Simulation summary

an isolated Pt adatom on NH-terminated TiN(111) (1 ML NH on the sites of the next N layer) was studied in r²SCAN+rVV10 (remark: this method missed its lab check on metal adatoms; a lower site may have been missed; an idealized termination; one such structure, met by chance), where its adsorption energy from the free atom, once it has entered or rearranged the surface equals -2.818 eV.
Within r²SCAN+rVV10, a single Cu adatom on bare C54-TiSi2(001) (remark: this method missed its lab check on metal adatoms; a lower site may have been missed; probably depends on the cell's size; the thin slab distorts; the surface is metastable, as it has a lower form; one such structure, met by chance) is found to have an adsorption energy from the free atom, once it has entered or rearranged the surface of -5.060 eV.
Within r²SCAN+rVV10, a single Zn adatom on two layers of pseudomorphic Zn on Cu(100) (remark: this method missed its lab check on metal adatoms; probably depends on the cell's size; the added element's arrangement is assumed; one such structure, met by chance) is found to have an adsorption energy from the free atom, once it has entered or rearranged the surface of -1.550 eV.